DFT results

Formula  Symmetry  System  Method  Remark  Result
alpha-Zn2V2O7  C2/c  Al on Zn's site, in the growth that favours it most  r2SCAN with HSE06 band edges  further charges may be stable  formation energy at the VBM for charge state 0 0.83 eV
SrGa₂Ge₂O₈  No. 14  Sb_Ge defect, site 4e at 0.44 0.7 0.06, in the growth that favours it most  r2SCAN with HSE06 band edges  -  formation energy at the VBM for charge state +1 -1.66 eV; formation energy at the VBM for charge state 0 1.92 eV; formation energy at the VBM for charge state -1 5.84 eV
Sc₂CF₂  No. 164  Cᵢ defect, in the growth that favours it most  r2SCAN+rVV10 with HSE06 band edges  -  formation energy at the VBM for charge state +3 0.07 eV; formation energy at the VBM for charge state +2 0.73 eV
ordered Ga₀.₂₅Al₀.₇₅As  No. 215  Alᵢ defect, in the growth that favours it most  r2SCAN with HSE06 band edges  further charges may be stable  formation energy at the VBM for charge state +1 1.57 eV
Sc₂TeO₆  No. 136  Scᵢ defect, in the growth that favours it most  r2SCAN with HSE06 band edges  -  formation energy at the VBM for charge state +2 0.38 eV; formation energy at the VBM for charge state +1 2.38 eV
Na8Ga2O7  P21/c  Co on Ga's site, site 4e at 0.19 0.72 0.15, in the growth that favours it most  r2SCAN with HSE06 band edges  -  formation energy at the VBM for charge state 0 0.09 eV
Ti₃GeO₈  No. 21  Ti_Ge defect, in the growth that favours it most  r2SCAN with HSE06 band edges  Its formation energy is below zero at every Fermi level, so either the crystal takes up this defect in bulk, or a competing phase that would limit it isn't listed  formation energy at the VBM for charge state 0 -0.39 eV
tetragonal LaOF  P4/nmm  S on F's site, in the growth that favours it most  r2SCAN with HSE06 band edges  -  formation energy at the VBM for charge state +2 -0.56 eV; formation energy at the VBM for charge state +1 0.52 eV
2H-MoS₂  -  Sb_Mo defect, in the growth that favours it most  r2SCAN+rVV10 with HSE06 band edges  further charges may be stable  formation energy at the VBM for charge state 0 3.58 eV; formation energy at the VBM for charge state -1 3.91 eV; formation energy at the VBM for charge state -2 5.40 eV
wolframite-type InVO₄  No. 13  Si_V defect, in the growth that favours it most  r2SCAN with HSE06 band edges  -  formation energy at the VBM for charge state 0 2.46 eV; formation energy at the VBM for charge state -1 3.42 eV
In2GeS4  Pnma  Mn on Ge's site, in the growth that favours it most  r2SCAN with HSE06 band edges  -  formation energy at the VBM for charge state 0 0.66 eV
Bi2OS2  P4/nmm  interstitial S, in the growth that favours it most  r2SCAN+rVV10 with HSE06 band edges  further charges may be stable  formation energy at the VBM for charge state +3 0.11 eV
K₃Al₂As₃  No. 11  Mn_Al defect, in the growth that favours it most  r2SCAN+rVV10 with HSE06 band edges  -  formation energy at the VBM for charge state +2 0.51 eV; formation energy at the VBM for charge state +1 0.39 eV; formation energy at the VBM for charge state 0 0.59 eV; formation energy at the VBM for charge state -1 1.23 eV
Ba4La3F17  P1  Ba on La's site, site 1a at 0.34 0.21 0.91, in the growth that favours it most  r2SCAN with HSE06 band edges  further charges may be stable; Its formation energy is below zero at every Fermi level, so either the crystal takes up this defect in bulk, or a competing phase that would limit it isn't listed  formation energy at the VBM for charge state 0 -0.15 eV; formation energy at the VBM for charge state -1 2.22 eV
BaZn(BO₃)F  No. 174  Cl_O defect, in the growth that favours it most  r2SCAN with HSE06 band edges  -  formation energy at the VBM for charge state +1 -0.23 eV
Ba₂CaUO₆  No. 12  V_U defect, in the growth that favours it most  r2SCAN with HSE06 band edges  further charges may be stable  formation energy at the VBM for charge state +4 0.73 eV; formation energy at the VBM for charge state +3 1.13 eV; formation energy at the VBM for charge state +2 2.21 eV
Li₈Nb₂O₉  No. 2  Li_Nb defect, site 2i at 0.14 0.12 0.86, in the growth that favours it most  r2SCAN with HSE06 band edges  further charges may be stable  formation energy at the VBM for charge state +1 2.33 eV; formation energy at the VBM for charge state 0 3.50 eV; formation energy at the VBM for charge state -1 5.62 eV; formation energy at the VBM for charge state -2 8.01 eV; formation energy at the VBM for charge state -3 10.70 eV; formation energy at the VBM for charge state -4 13.81 eV
cubic Hf₃N₄  -  Ta_Hf defect, in equilibrium with the phases into which the crystal would decompose  r2SCAN with HSE06 band edges  further charges may be stable  formation energy at the VBM for charge state +1 -0.44 eV; formation energy at the VBM for charge state 0 1.51 eV
ordered Mg₀.₂₅Cd₀.₇₅O  No. 215  Cl_O defect, in the growth that favours it most  r2SCAN with HSE06 band edges  further charges may be stable  formation energy at the VBM for charge state 0 0.06 eV
Gd2S3-type Y₂O₃  -  Hf_Y defect, site 4c at 0.26 0.25 0.95, in the growth that favours it most  r2SCAN with HSE06 band edges  further charges may be stable  formation energy at the VBM for charge state +1 -3.60 eV; formation energy at the VBM for charge state 0 0.65 eV
CaIrO3-type MgGeO₃  -  Ge_Mg defect, in the growth that favours it most  r2SCAN with HSE06 band edges  further charges may be stable  formation energy at the VBM for charge state 0 1.59 eV
Ag₂CuAsO₄  No. 1  Mo_As defect, in the growth that favours it most  r2SCAN with HSE06 band edges  further charges may be stable  formation energy at the VBM for charge state +1 -0.10 eV; formation energy at the VBM for charge state 0 0.89 eV
Ba2ZnN2  I4/mmm  N vacancy, in the growth that favours it most  r2SCAN with HSE06 band edges  further charges may be stable  formation energy at the VBM for charge state 0 0.23 eV
TmAcWO₆  No. 149  Tm_W defect, in the growth that favours it most  r2SCAN with HSE06 band edges  -  formation energy at the VBM for charge state -1 6.33 eV; formation energy at the VBM for charge state -2 7.99 eV; formation energy at the VBM for charge state -3 9.69 eV
CaHfTi₂O₇  No. 2  Al_Hf defect, site 2i at 0.5 0.76 0.97, in the growth that favours it most  r2SCAN with HSE06 band edges  -  formation energy at the VBM for charge state +3 -1.64 eV; formation energy at the VBM for charge state +2 -0.55 eV; formation energy at the VBM for charge state -1 3.46 eV
L-SbOF  -  F_O defect, in the growth that favours it most  r2SCAN+rVV10 with HSE06 band edges  -  formation energy at the VBM for charge state +1 -1.46 eV; formation energy at the VBM for charge state 0 1.33 eV; formation energy at the VBM for charge state -1 4.27 eV
NiAs-type BaO  -  V_O defect, in the growth that favours it most  r2SCAN with HSE06 band edges  further charges may be stable  formation energy at the VBM for charge state 0 0.70 eV
Hf3GeO8  P-43m  Cr on Hf's site, in the growth that favours it most  r2SCAN with HSE06 band edges  -  formation energy at the VBM for charge state +2 -0.91 eV; formation energy at the VBM for charge state +1 0.04 eV; formation energy at the VBM for charge state 0 1.77 eV; formation energy at the VBM for charge state -1 4.06 eV; formation energy at the VBM for charge state -2 8.54 eV; formation energy at the VBM for charge state -3 14.55 eV
ZnInGaO₄  No. 160  Kᵢ defect, in the growth that favours it most  r2SCAN with HSE06 band edges  -  formation energy at the VBM for charge state +1 1.37 eV; formation energy at the VBM for charge state 0 4.35 eV
Ruddlesden-Popper Sr2HfO4  I4/mmm  N on O's site, site 4c at 0 0.5 0, in the growth that favours it most  r2SCAN with HSE06 band edges  further charges may be stable; The perfect crystal gains by a distortion that a defect or a carrier set off in another calculation, so it is probably unstable at 0 K, and these numbers are for the undistorted form  formation energy at the VBM for charge state 0 1.64 eV
LuBi(BO₃)₂  No. 148  Ni_Lu defect, in the growth that favours it most  r2SCAN with HSE06 band edges  -  formation energy at the VBM for charge state +1 0.53 eV
Ba3(PO4)2  R-3m  Eu on Ba's site, site 3a at 0 0 0, in the growth that favours it most  r2SCAN with HSE06 band edges  -  formation energy at the VBM for charge state +1 -2.12 eV; formation energy at the VBM for charge state 0 0.32 eV